Be on C's site in C (Fd-3m) (charge +1, spin 3/2, about Td symmetry) was studied in HSE06, where its net spin on all the Be atoms equals 0.33 electrons and its net spin on all the C atoms equals 2.67 electrons. The (C<sub>O</sub>–Be<sub>Ga</sub>) defect complex in monoclinic gallium oxide (charge state 0, S = 1/2, at the Ga site coordinated by 4 O (mean bond length 1.84 Å) and the O site coordinated by 3 Ga (mean bond length 1.87 Å), approximately C1 symmetry) was studied in PBEsol on HSE06 geometries (remark: this charge is never the stable one), where its net spin on all the Be atoms equals 0.07 electrons, its net spin on all the C atoms equals 0.67 electrons, its net spin on all the Ga atoms equals 0.06 electrons and its net spin on all the O atoms equals 0.20 electrons.